Simulation summary

crystal  space group  system  theory  remark  result
otherwise hydrogen-covered germanium (110) face  -  band of the Ge-H stretch of GeH bonded to three Ge (2 modes per cell) at the reacting site after the step PH3(g) → PH2* + H* (at two bonded surface atoms (bare Ge and bare Ge)), A_cell = 1.4 nm²  r²SCAN+rVV10  not checked against measurements; this method's intensities are noisy on Si and Ge, and weak ones by twofold or more; the product may have lower forms  out-of-plane IR intensity per cell 26 km/mol
reaction Si(CH3)2(N(C(CH3)(NCH3))(CH3))* → Me-amd* + Si(CH3)2* on Cu(111)  -  Me-amd: N,N'-dimethylacetamidinate  harmonic transition-state theory on r²SCAN+rVV10//rev-vdW-DF2  the same calculation in rev-vdW-DF2 missed its lab check on barriers  log10 of the forward rate constant in s⁻¹ at 200 °C 6.4; log10 of the forward rate constant in s⁻¹ at 300 °C 7.6; log10 of the forward rate constant in s⁻¹ at 400 °C 8.4; log10 of the reverse reaction rate per site in s⁻¹ at unit coverages and 300 °C 9.9
threefold-coordinated Si atom bonded to two Si and one O, close to the interface of HfO2/SiO2 on Si(001)  -  0.5 Å into the Si from interface 4, the lower (001) face of Si against SiO2, total charge 0, reaction: Si• + H2 → Si-H + H  r²SCAN + transition-state theory with a kT/h prefactor  one path at one site in one model; the released atom ends up bonded, not free; the same calculation in HSE06 missed its lab check  log10 of the ZPE-corrected forward rate constant in s⁻¹ at 125 °C 2.0; log10 of the ZPE-corrected forward rate constant in s⁻¹ at 400 °C 6.7
C  P63/mmc  graphite-like structure, [2-1-10] tensile loading, zero lateral and shear stresses  rev-vdW-DF2  -  true tensile stress at 15% strain 99.0 GPa; true tensile stress at 17.5% strain 105.7 GPa; true tensile stress at 18.8% strain 109.4 GPa; true tensile stress at 20% strain 111.5 GPa; true tensile stress at 22.5% strain 115.0 GPa; true tensile stress at 25% strain 116.1 GPa
gaseous Mn(OAc)  -  name: (acetato)manganese  binary-encounter-Bethe (BEB) theory on Hartree-Fock orbitals with an ωB97M-V threshold  not checked against measurements; Hartree-Fock's electronic state may differ from DFT's  electron-impact TICS at 8 eV 0.182 Å²; electron-impact TICS at 10 eV 0.619 Å²; electron-impact TICS at 12 eV 0.977 Å²; electron-impact TICS at 15 eV 1.74 Å²; electron-impact TICS at 20 eV 3.49 Å²; electron-impact TICS at 30 eV 6.42 Å²
bare Ir(111)  -  C atom (bonded to 2 H and 2 C; one of 2 alike) of intact adsorbed (1,3-cyclohexadiene)(methylcyclopentadienyl)iridium, coverage 0.98 per nm²  r²SCAN on r²SCAN+rVV10 geometries  partly dissociated, with a bond stretched by over 18%; the hole is probably overscreened in this small cell; a charge-transfer final state, so the main line may lie higher  Bader atomic charge q(C) in the core-hole final state, hole charge counted -1.04 e; extra electrons in the adsorbate's Bader volumes with the core hole relative to the ground state (overestimate of charge transfer) 0.81
GaCl2(NC4H8) → GaCl(NC4H8) + Cl (gas phase)  -  ligand: pyrrolidino  B2GP-PLYP-D3(BJ)//ωB97X-D3(BJ)  not checked against measurements  bond dissociation energy D_0 4.34 eV
Mo  Im-3m  Pt at a substitutional site  DFT (PBEsol)  this method missed its lab check  hydrostatic strain-induced shift in formation energy at ΔV/V = -1.5% -9 meV; hydrostatic strain-induced shift in formation energy at ΔV/V = +1.5% 8 meV; ΔEf at -2% biaxial strain in the (110) plane -11 meV; ΔEf at +2% biaxial strain in the (110) plane 6 meV; ΔEf at -1% strain under uniaxial stress along [100] -9 meV; ΔEf at +1% strain under uniaxial stress along [100] -4 meV
a-SiO2 slab with 4.1 surface OH per nm²  -  reaction O-H* + HfCp(NMe2)3 → O-Hf(C5H5)(NMe2)2* + HNMe2 (HfCp(NMe2)3 = (cyclopentadienyl)tris(dimethylamido)hafnium) at a full inhibitor layer of butanoic acid (bound by nPrCOOH + OH* → C4H7O2* + H2O; 3.4 per nm²), less one molecule per cell,, in-plane cell area 1.45 nm², pressure of the gas 10 Pa  transition-state theory on ωB97M-V//r²SCAN+rVV10  not checked against measurements; from a constrained structure, not a true saddle; one patch of a glass that a learned potential made; the separated products may be too high; the slab has a lower form; with estimated vibrations  log10(r_net / s⁻¹) per site at 150 °C, competing reactions neglected 4.1; log10(r_net / s⁻¹) per site at 250 °C, competing reactions neglected 4.1; log10(r_net / s⁻¹) per site at 350 °C, competing reactions neglected 4.0
gaseous GeCl2(py)  -  py: pyridine  PBE0-D3(BJ)  -  magnitude of the dipole moment 7.77 D; HOMO level -6.88 eV; calculated H-L gap 4.63 eV; ZPE correction to the electronic energy 245.7 kJ/mol; S° at T = 298 K 417 J/(mol K); harmonic wavenumber of the strongest infrared band 335 cm-1
bixbyite In2O3  Ia-3  interstitial Al  r2SCAN meta-GGA  -  net atomic charge of Al from Bader analysis, defect charge state +3 2.55 e
the gas-phase dissociation SiF(OSiH3)⁻ → SiF + SiH3O⁻  -  -  ωB97M-V//ωB97X-D3(BJ)  not checked against measurements  ΔE of dissociation at 0 K 2.70 eV
C2H5(ads) → CH3(ads) + CH2(ads) on IrSi(011) with Si termination, axes b < a < c  -  -  harmonic transition-state theory on rev-vdW-DF2  this method missed its lab check on barriers  log10 of the forward rate constant in s⁻¹ at 200 °C -7.8; log10 of the forward rate constant in s⁻¹ at 300 °C -4.2; log10 of the forward rate constant in s⁻¹ at 400 °C -1.7; log10 of the reverse reaction rate per site in s⁻¹ at unit coverages and 300 °C -3.7
beta-Si3N4  P63/m  Cr on Si's site, charge 0, spin 1, about Cs symmetry, nucleus: Si with 4 N at 1.73 to 1.74 Å, 2.98 Å from the atom with the most spin  PBEsol on HSE06 geometries  -  net spin within the atom's Voronoi cell 0.006 electrons
bare Pt(111)  -  reaction RuCp2 → C10H9Ru* + H* (by C-H scission; RuCp2 = bis(cyclopentadienyl)ruthenium), 1.07 nm² cell  r²SCAN+rVV10  its electronic state is in doubt  C–H separation at the saddle point for the bond that breaks 1.55 Å; lower bound on the imaginary frequency of the transition state 801 cm-1
ZB GaAs  -  substitutional Ru impurity at the Ga site, net spin moment: 1 μB for charge 0, 2 μB for charge -1  DD-r²SCAN  the spin is unsure; such values missed their lab check  Franck–Condon shift dFC in charge state 0, from the geometry of charge state -1 0.16 eV; Huang–Rhys factor in charge state 0, starting from the geometry of charge state -1 11; 1D effective phonon energy ħΩ, charge 0, 0/-1 CCD 13 meV; Franck–Condon shift dFC in charge state -1, from the geometry of charge state 0 0.15 eV; Huang–Rhys factor in charge state -1, starting from the geometry of charge state 0 11; 1D effective phonon energy ħΩ, charge -1, 0/-1 CCD 13 meV
calcium and tantalum co-doped AlN, hexagonal BN-like polymorph with planarity enforced, 33.3% and 16.7% of cation sites respectively  -  zero stress, one Al24Ca16Ta8N48 special quasirandom structure (SQS)  HSE06 on r²SCAN+rVV10 geometries  not checked against measurements  valence band edge relative to the wurtzite VBM, with levels aligned at the anions -0.33 eV; CBM relative to wurtzite CBM (aligned at the anions) -0.43 eV
a-HfO2/a-InGaZn4O7 interface with a nearby oxygen vacancy  -  a-InGaZn4O7 side, 1.8 Å from interface 1, local coordination 1 Ga + 1 In + 2 Zn, Fermi level at the valence band maximum of a-InGaZn4O7, O2 molecule reference  HISS  one site in one model; not converged with the cell's size; not checked against measurements  ΔHf (q = 0) 3.80 eV
Ru2 Si1  Pnma  -  r²SCAN+rVV10//rev-vdW-DF2  -  ΔEf -0.41 eV per atom
Zr  P63/mmc  vacancy-mediated Ru diffusion, substitutional on the Zr site, paired with V_Zr  r2SCAN meta-GGA  -  magnetic moment of the ruthenium atom in the minimum-energy configuration 0.0 μB; relaxation volume in the lowest-energy state -24.9 Å^3; nearest ruthenium-zirconium separation in the lowest-energy state 2.74 Å
monoclinic HfO2  P21/c  N on O's site, on the O site with 3 Hf neighbours at a mean 2.08 Å, net spin 0 μB at charge +5 and 1 μB at charge +4  DD-r²SCAN  it has rearranged away from the named sites; an unsure charge correction; such values missed their lab check  FWHM at 0 K of the luminescence from electron capture by a centre of charge +5 0.60 eV
Mo3 Si1  Pm-3n  (110) face, outer planes as cut: Mo2/Mo2/Si2/Mo2 at depths of 0.0/0.9/1.7/2.6 Å  r²SCAN+rVV10//rev-vdW-DF2  not checked against measurements  surface energy per unit area (at mid-range chemical potentials) 3.82 J m⁻²
gaseous SiH2Me  -  name: dihydrido(methyl)silicon  r²SCAN-D4//ωB97X-D3(BJ)  this method's mean absolute error is over its lab check's limit  AEA 0.97 eV
aqueous Si–O hydrolysis (cluster: Si(OH)3-OSi(OH)3, model for: SiO2, reagent: H2O, assisting species: HF)  -  with 3 extra explicit water molecules and 1 M etchant, via an associative route  r²SCAN-D4/SMD//B3LYP-D4  this method missed its lab check; the change with temperature is unreliable  decadic logarithm of the Eyring–Polanyi rate per bond in s⁻¹ at 80 °C with etchant at 1 mol dm⁻³ 0.4
Si(001)-(2×1) slab with the remaining surface sites passivated by hydrogen  -  band of the bend of GeH bonded to Ge and two Si (the lower in wavenumber of 2 such; one mode per cell) at the reacting site after the step H2O(g) → OH* + H* (at the two atoms of one dimer (bare Ge and bare Ge)), A_cell = 2.4 nm²  r²SCAN+rVV10  the product may have lower forms  band position (harmonic approximation) 535 cm-1; harmonic vibrational frequency upon H-to-D isotopic substitution 383 cm-1
the reaction SiH3* → SiH2* + H* on Si-terminated tetragonal WSi2(112)  -  -  RPBE//rev-vdW-DF2  no saddle, as the path falls straight to the products  activation energy along the proposed path, from the adsorbed reactant 0.48 eV
amorphous oxide with a metal composition of In:Ga:Zn = 3:1:2  -  O atom (bonded to 1 In, 1 Ga and 1 Zn; 2.89 Å from the defect) at an O vacancy holding one H (charge +1; as H on metal; the missing O was bonded to 4 In; nearest metals In at 2.0 Å, In at 2.3 Å, In at 2.4 Å, In at 2.4 Å and In at 3.4 Å)  HSE06 on r²SCAN geometries  such values missed their lab check; a learned potential made the glass; the structure isn't a minimum in HSE06; includes a lasting rearrangement of the glass; the sign means little, as η is near 1  C_Q (e²qQ/h) of ¹⁷O 2.80 MHz
alpha-Al2O3  R-3c  Cu on Al's site, charge -1, spin 1/2, about C1 symmetry, nucleus: O with 3 Al at 1.81 to 1.91 Å and 1 Cu at 1.98 Å, 1.98 Å from the atom with the most spin, mean of 2 alike  PBEsol on HSE06 geometries  -  ¹⁷O A_iso -11.4 MHz; anisotropic ¹⁷O hyperfine coupling constant b (A∥ = a + 2b) -6.49 MHz; ¹⁷O CQ 2.03 MHz; net spin within the atom's Voronoi cell 0.033 electrons
amorphous oxide with a metal composition of In:Ga:Zn = 5:1:6  -  O atom (bonded to 1 In and 3 Zn; 3.43 Å from the defect) at an O vacancy (charge 0; the missing O was bonded to 1 In, 1 Ga and 2 Zn; nearest metals Ga at 1.7 Å, In at 1.8 Å, Zn at 1.9 Å, Zn at 2.8 Å and Zn at 2.9 Å)  r2SCAN meta-GGA  not checked against measurements; a learned potential made the glass; with the core hole its sign may differ  O 1s BE shift (initial state only) vs. mean O BE of the defect-free film -0.34 eV; O 1s binding energy shift without final-state effects, relative to the same atom in the absence of the defect -0.18 eV
polar orthorhombic (Pca21) Hf0.5Zr0.5O2 with Ti on 6.25% of the cation sites  -  Hf15Zr15Ti2O64 SQS supercell, one configuration, matched to the polar phase's (001) plane at -1% biaxial strain, own lowest-energy orientation  HSE06 on r²SCAN+rVV10 geometries  not checked against measurements  relative energy with respect to the ferroelectric Pca2_1 film 0.0 meV per formula unit
bare r-SnO2(110) (r = rutile)  -  reaction Sn* + MoF6(g) → [1 Mo in Sn's place, with 2 F adsorbed]* + SnF4(g) at a top Sn atom (originally bonded to 5 O), A = 1.29 nm² per surface cell  rev-vdW-DF2//r²SCAN+rVV10  not checked against measurements; sensitive to the slab's thickness  conversion reaction energy -0.28 eV
cubic Y2O3  -  Si-vacancy pair (Si_Y–V_O), global-minimum configuration found for each charge state  HSE06 hybrid DFT  not checked against measurements  algebraically smallest eigenvalue of Pij, the elastic dipole tensor, in the +3 charge state with EF at the valence-band edge (positive if the crystal expands) -14.8 eV; middle of the three eigenvalues of the elastic dipole P, charge state q = +3, Fermi level pinned at the VBM, P > 0 for expansion -6.6 eV; largest eigenvalue of the defect force-dipole tensor at charge +3, with the Fermi level at the valence band edge (positive when the defect expands the lattice) -2.6 eV